Computed values

## Zr-doped Σ19(331)[1-10] symmetric tilt GB of fcc Cu, one solute atom per 1.11 nm²
RPBE results
remark: the same calculation in r2SCAN missed its lab check
ΔE<sub>seg</sub> for the most stable segregation site, bulk Cu substitutional reference (negative = attractive): -0.59 eV